First-principles data

Calculations on C15 Co$_{2}$Ti with r²SCAN-L yield an electronic DOS in a window of about ±0.4 eV centered on the Fermi energy of 1.360 states/eV per atom, a near-E$_{F}$ spin polarization of -32.44 % and a maximum site-projected spin moment of 1.085 μB. Calculations on a neutral Ti monovacancy (3-fold site) in hexagonal C$_{2}$MoSiTi$_{2}$ [No. 187] (48 atoms/cell) with HSE06 hybrid DFT yield an electronic DOS in a window of about ±0.4 eV centered on the Fermi energy of 0.302 states/eV per atom. Calculations on a neutral P-on-Ni antisite defect (site 1 of 3) in tetragonal Ca$_{2}$Ni$_{4}$P$_{3}$Zn [No. 115] (30 atoms/cell) with HISS yield an electronic DOS in a window of about ±0.4 eV centered on the Fermi energy of 0.265 states/eV per atom. Calculations on Sc2Ni3Ge2 [Cm] with BEEF-vdW yield an electronic DOS in a window of about ±0.4 eV centered on the Fermi energy of 0.671 states/eV per atom. With DFT (PBEsol), we obtain for a neutral Zn monovacancy in monoclinic Au$_{2}$Pd$_{5}$Zn$_{2}$ [No. 12] (36 atoms/cell) an electronic DOS in a window of about ±0.4 eV centered on the Fermi energy of 0.608 states/eV per atom. With rVV10, we obtain for Sb at the Se position (next to 2 Ti and 1 Zr) in monoclinic Se$_{4}$TiZr [No. 10] (1 out of 16) an electronic DOS in a window of about ±0.4 eV centered on the Fermi energy of 0.364 states/eV per atom. Calculations on triclinic NbPt$_{7}$ [No. 2] with HSE06 hybrid DFT yield an electronic DOS in a window of about ±0.4 eV centered on the Fermi energy of 0.551 states/eV per atom. With r2SCAN meta-GGA, we obtain for Hf substituting for Ta (next to 8 Ta) in Ta7Mo [Cmmm] (7.14% Hf) an electronic DOS in a window of about ±0.4 eV centered on the Fermi energy of 1.167 states/eV per atom.